First-principles data

PBEsol+D3(BJ) run on ordered Ba₀.₂₅Sr₀.₇₅S [P4/mmm] finished: computed band-gap energy = 2.3 eV